HSE06 predicts that tetragonal calcium titanium oxide perovskite (sheared by +2.25% between the [100] and [001] axes) has a calculated minimum direct band gap of 3.825 eV, a total energy per atom referenced to zero strain of 2.060 meV per atom and a tangential stress of 2.761 GPa. As measured, unstrained CaTiO3 (orthorhombic perovskite, Pnma) has a smallest direct gap of 3.5 eV (Gamma-Gamma, approximate).
AM05 predicts that tetragonal TiOF<sub>2</sub> (titanium oxydifluoride) (P4/mmm, tetragonal) has a calculated minimum direct band gap of 2.224 eV.
PET-OMAD-S (machine-learned potential) gives hexagonal Rh<sub>2</sub>YZn<sub>3</sub> (P6/mmm, hexagonal) (remark: without LO-TO splitting) a highest phonon wavenumber at q = 0 (without LO–TO splitting) of 274 1/cm.
PBEsol predicts that Na2FeRuS6 (R-3) has a DOS near E<sub>F</sub> (about ±0.2 eV) of 0.774 states/eV per atom, a spin polarisation in the vicinity of the Fermi level of 6.39 % and a highest spin magnetic moment among all atomic sites of 1.806 Bohr magnetons.
AK13 predicts that orthorhombic GaMnNO (Pca2<sub>1</sub>, orthorhombic) (remark: not the ground state) has a strong-absorption onset (α = 10 μm⁻¹) of 4.513 eV, a power reflection coefficient at 589 nm of 13.31 %, an optical constant k at λ = 589 nm of 0.131, a 193 nm refractive index of 2.226 and an optical constant k at λ = 193 nm of 0.919.
HSE06 gives cubic Li<sub>3</sub>MgO (Pm-3m, cubic) a bulk modulus B<sub>0</sub> of 38 GPa.
r²SCAN predicts that tetragonal Co<sub>4</sub>GeMo<sub>2</sub>PtSi<sub>4</sub> (I4mm, tetragonal) has a DOS near E<sub>F</sub> (about ±0.4 eV) of 0.525 states/eV per atom, a spin polarisation in the vicinity of the Fermi level of 11.93 % and a highest spin magnetic moment among all atomic sites of 0.867 Bohr magnetons.
r²SCAN predicts that BaSrY2O5 (P-1) (P-1 order with 0% unlike pairs) has a volume of 16.7 A^3/atom.
r²SCAN predicts that Al7N2P5 (I-4m2) (on the lattice of Ga7N2P5) has a strong-absorption onset (α = 10 μm⁻¹) of 3.112 eV, a power reflection coefficient at 589 nm of 25.12 %, a 589 nm refractive index of 3.006, a 193 nm refractive index of 1.961 and an optical constant k at λ = 193 nm of 2.759.
WC predicts that hexagonal CsLa<sub>2</sub>O<sub>4</sub>Rb (P-6m2, hexagonal) has a directionally averaged hole effective mass (harmonic mean) of 1.596 m_e.
r²SCAN gives Pd3Pt3Ge8 (Pm) (Pm order with 75% unlike pairs) a density of 10.04 g/cm3, an avg. NN distance r<sub>NN</sub> of 2.551 Å, a unit-cell edge length a of 6.886 Å, a cell parameter along the b axis of 3.978 Å, a unit cell dimension c of 9.261 Å and an angle β between the conventional lattice vectors a and c of 104.5 °.
MGGAC predicts that tetragonal AsCa<sub>2</sub>Cs<sub>2</sub>P (P4mm, tetragonal) has a calculated band gap E<sub>g</sub> of 2.20 eV.
r2SCAN+rVV10 gives tetragonal AlPd<sub>2</sub>Y<sub>3</sub> (P4/mmm, tetragonal) (remark: doubtful: it includes the strain energy of another functional's geometry) a formation energy of -0.76 eV atom⁻¹.
PBEsol+DMFT predicts that trigonal HfMo<sub>2</sub>N<sub>4</sub>V (P3m1, trigonal) has a largest long-lived d-shell local moment in the paramagnetic state of 0.518 Bohr magnetons, an instantaneous d-shell moment (maximum over sites) of 1.798 Bohr magnetons and a quasiparticle mass enhancement factor m*/m<sub>b</sub> of 1.461.
PET-OMat-S (machine-learned potential) predicts that tetragonal MoPdTiZr (P4mm, tetragonal) has an arithmetic mean of the Voigt and Reuss shear moduli of 42.06 GPa, a Hill Young's modulus E<sub>H</sub> of 115.1 GPa, a stiffness matrix element C11 of 213.7 GPa, a stiffness matrix element C12 of 128.2 GPa, a stiffness matrix element C13 of 101.8 GPa and a stiffness matrix element C33 of 224.5 GPa.
HSE06 gives cubic PuRh<sub>3</sub> (Pm-3m, cubic) (ε<sub>biax</sub> = +3% in the (110) plane) a calculated band gap E<sub>g</sub> of 0.00 eV. Measurements on unstrained PuRh3 (AuCu3 type, Pm-3m) find a band gap of 0 eV (metallic, no gap).
r²SCAN predicts that orthorhombic N<sub>3</sub>Cl (chlorine azide) (Cmc2<sub>1</sub>, orthorhombic) (2 GPa) has a calculated minimum direct band gap of 2.543 eV.
optPBE-vdW gives FeBi2PbO6 (R3) (R3 order with 29% unlike pairs) a highest spin magnetic moment among all atomic sites of 3.613 Bohr magnetons.
WC predicts that Ag3Ga2 (C2/m) (remark: doubtful: it includes the strain energy of another functional's geometry) has a formation energy of 0.09 eV atom⁻¹.
LDA gives hexagonal AlC<sub>2</sub>GaTi<sub>4</sub> (P-6m2, hexagonal) a DOS near E<sub>F</sub> (about ±0.2 eV) of 0.323 states/eV per atom.
HSE06+D3 gives monoclinic C<sub>10</sub>H<sub>10</sub>Br<sub>4</sub>N<sub>2</sub>Pt (C2/m, monoclinic) (sheared by +1.5% between the [001] and [010] axes) a calculated band gap E<sub>g</sub> of 1.76 eV.
r2SCAN+rVV10 predicts that monoclinic GeI<sub>4</sub>Mn (C2/m, monoclinic) has a volume of 34.6 A^3/atom.
HSE06 predicts that tetragonal CCdSc<sub>2</sub>Sn (P4/mmm, tetragonal) has a calculated band gap E<sub>g</sub> of 0.00 eV.
r²SCAN gives monoclinic CsHMoO<sub>9</sub>Sb<sub>2</sub> (P2<sub>1</sub>/c, monoclinic) a bulk modulus B<sub>0</sub> of 35 GPa.
mBJ gives rhombohedral Ba<sub>2</sub>Ge<sub>6</sub>MgN<sub>6</sub>O<sub>6</sub> (R-3, rhombohedral) a calculated band gap E<sub>g</sub> of 4.32 eV.
PBEsol predicts that monoclinic SrWO<sub>4</sub> (strontium tungstate) (P2/c, monoclinic) ([001] axis strained uniaxially by -1.5%) has a CBM effective mass of 2.45 m_e.
PBEsol+DMFT predicts that Mn2Cd5Ga (Pbam) has a largest long-lived d-shell local moment in the paramagnetic state of 3.390 Bohr magnetons and an instantaneous d-shell moment (maximum over sites) of 3.525 Bohr magnetons.
DD-r2SCANH gives monoclinic ClHOSr (C2/m, monoclinic) a calculated band gap E<sub>g</sub> of 8.33 eV.
MACE-MPA-0 (machine-learned potential) predicts that hexagonal Ir<sub>6</sub>TaTi (P-6m2, hexagonal) has a formation energy of -0.64 eV atom⁻¹.
MGGAC predicts that trigonal S<sub>5</sub>Sn<sub>4</sub>Te<sub>3</sub> (P3m1, trigonal) ([1-100] axis strained uniaxially by +2%) has a calculated band gap E<sub>g</sub> of 0.00 eV.
DD-RSH-CAM predicts that monoclinic C<sub>8</sub>H<sub>8</sub>N<sub>4</sub>O<sub>2</sub> (P2<sub>1</sub>/c, monoclinic) (1 GPa) has a calculated minimum direct band gap of 7.428 eV.
r2SCAN+rVV10 gives tetragonal HfMn<sub>2</sub>Ni<sub>9</sub> (I4/mmm, tetragonal) (I4/mmm configuration, 67% heteroatomic pairs) (remark: doubtful: it includes the strain energy of another functional's geometry) a formation energy of -0.27 eV atom⁻¹.